Calculated properties

When hexagonal potassium dichloroiodate (KICl₂) [P6₃/mmc] is calculated with DFT-HSE06, the calculated direct gap E_g,dir is 3.261 eV.
We ran HSE06+D3(BJ) on monoclinic Ga₃TeSe₂ [Cm] (+1% biaxial strain in the (001) plane) and found that its calculated direct gap E_g,dir is 1.459 eV, its energy difference ΔE with respect to the unstrained lattice is 1.209 meV per atom and its mean in-plane normal stress in the tension-positive convention is 0.727 GPa.
When triclinic PdSe₂Br₆ [P1̄] (at 4 GPa) is calculated with evGW@r2SCAN, the calculated direct gap E_g,dir is 2.071 eV.
We ran DFT-HSE06 on monoclinic Ag₂ZnSiSTe₃ [Cm] (on the lattice of Ag2CdSiSTe3) and found that its calculated direct gap E_g,dir is 0.925 eV.
We ran BLYP on monoclinic SnPbSi₂O₈ [P2/m] and found that its calculated direct gap E_g,dir is 0.196 eV.
We ran evGW0@r2SCAN on rhombohedral RbBaSrO₆Br [R3m] (on the lattice of RbBaSrO6I) and found that its calculated direct gap E_g,dir is 3.591 eV.
When K3AuSeS [R3c] is calculated with HLE16, the calculated direct gap E_g,dir is 3.457 eV.
We ran DD-RSH-CAM on CdZnGeSe4 [I-4] (+1.2% uniaxial strain along [100]) and found that its calculated direct gap E_g,dir is 2.128 eV.